Compound & Space group & Case & Functional & Result & lab value \\
\hline
N$_2$Sn$_5$Th$_2$ & I4/mmm & (001) slab & r2SCAN+rVV10 & E$_{vac}$ − E$_F$ 4.36 eV & - \\
pyrite-type MgSe2 & Pa-3 & - & DFT (r2SCAN) & atomic volume 22.6 Å^3/atom & - \\
AgFSSr & P4/nmm & - & DFT (r2SCAN) & total magnetic moment per atom 0.00 μB per atom & - \\
Y4CoAl3W4O24 & P1 & - & r2SCAN+rVV10 & volumetric mass density 6.83 g/cm^3; E$_{hull}$ (compound itself excluded from the hull) -13 meV/atom; cohesion energy 6.79 eV/atom & - \\
GeO$_4$Se & Pnma & - & hybrid DFT (HSE06) & calculated smallest direct band-gap energy E$_g$,dir 4.95 eV & - \\
Nb$_2$O$_5$ & C2 & - & DFT (r2SCAN) & volumetric mass density 5.55 g/cm^3; E$_{hull}$ (compound itself excluded from the hull) 354 meV/atom; cohesion energy 6.40 eV/atom & Nb2O5 (monoclinic): density 4.6 g/cm³; Nb2O5 (phase not stated): cohesive energy 6.85 eV per atom (atomization enthalpy at 298 K, from measured heats, thermochemical cycle) \\
Ba$_2$NbO$_6$Tl & R$\bar{3}$ & - & hybrid DFT (HSE06) & total magnetic moment per atom 0.00 μB per atom & - \\
Cs3H2I & P-3m1 & carriers: electrons, per-atom: 0.1 & DFT (r2SCAN) & superconducting critical temperature T$_c$ with 0.1 added electrons per atom in r2SCAN 0.0 K; T$_c$ (anisotropic, r2SCAN, 0.1 e⁻/atom doping) 0.0 K; r2SCAN λ$_{ep}$ at 0.1 e⁻/atom doping 0.31; α²F-weighted log-average phonon energy from r2SCAN with 0.1 excess electrons per atom 10.9 meV & - \\
O$_4$Sr$_3$Y & I4/mmm & - & r2SCAN, from the optical spectrum & Drude plasma energy ħω_p 3.73 eV & - \\
Ti2O3 & Pbca & - & HSE06, on the structure from r2SCAN+U & ε$_∞$ 5.78 & Ti2O3 (R-3c): electronic permittivity 31.2 (in the basal plane, IR reflectance oscillator fit) \\
InPt$_3$Sb$_2$Y$_3$ & Imm2 & (101) slab & DFT (r2SCAN) & surface formation energy 1.25 J/m^2 & - \\
As$_4$Ga$_3$In & I$\bar{4}$2m & - & DD-r2SCANH with spin-orbit coupling & calculated band gap 0.89 eV & In0.25Ga0.75As (alloy, F-43m): band gap 1.18 eV (film, strained on GaAs, optical measurement) \\
Re6IrB3 & P63mc & (11-20) surface & DFT (r2SCAN) & surface formation energy 3.27 J/m^2 & - \\
BCuSSe & Cc & - & DFT (r2SCAN) & calculated band gap 1.65 eV & - \\
C$_3$Ce$_3$Mn & Cmcm & - & DFT (r2SCAN) & total magnetic moment per atom 0.00 μB per atom & - \\
Ag$_2$Mg$_5$Sb$_4$ & P$\bar{4}$2m & - & DFT (r2SCAN) & calculated band gap 0.77 eV & - \\
Al$_{10}$Cs$_2$Ge$_9$HfO$_{40}$Tl$_8$ & P$\bar{4}$ & - & hybrid DFT (HSE06) & total magnetic moment per atom 0.00 μB per atom & - \\
AuNaO$_2$ & C2/m & temperature: 300 & DFT (r2SCAN) & κ$_L$,c(300 K) from DFT (r2SCAN) + phonon BTE 5.29 W/m-K & - \\
LiCu5Al6Si11P20Se4 & P1 & - & MPB, on r2SCAN with the gap of HSE06 & minimum center-to-center spacing of two waveguides at a wavelength of 1310 nm 1025 nm & - \\
chalcopyrite BCuSe$_2$ & - & temperature: 900, bands: hse06, carriers: electrons, doping: 19 & AMSET without the carriers' screening of phonons (r2SCAN's bands fitted to HSE06's, with spin-orbit coupling) & AMSET thermopower at n = 10¹⁹ cm⁻³ and T = 900 K -394 μV/K; AMSET-calculated power factor (PF) at 900 K, maximised over electron concentration 54.4 μW/(cm K²); AMSET-calculated best-axis power factor (PF) at 900 K, maximized over electron concentration 64.1 μW/(cm K²); n-type power factor anisotropy at 900 K (AMSET, best-axis peak over worst-axis value at the same doping) 1.3; peak n-type ZT at 900 K with an assumed lattice thermal conductivity 1.49 & - \\
S$_3$Se$_5$W$_4$ & R3m & - & hybrid DFT (HSE06) & calculated band gap 1.52 eV & - \\
NiS & Fm$\bar{3}$m & (331) slab, non-spin-polarized & DFT (r2SCAN) & E$_{vac}$ − E$_F$ 4.90 eV & - \\
AcCdPO & R-3m & - & hybrid DFT (HSE06) & calculated smallest direct band-gap energy E$_g$,dir 1.12 eV & - \\
GeSi$_2$Sn & I$\bar{4}$2d & - & hybrid DFT (HSE06) & κ$_L$ along the highest-κ$_L$ direction (BTE, HSE06, 300 K) 59.10 W/m-K & - \\